DFT results

## TiTa$_{2}$Ru$_{4}$Al, (110) surface slab, thickness of about 9 Å, with substitution of the outermost Al by Ag
HISS results
calculated band gap E$_{g}$: 0.00 eV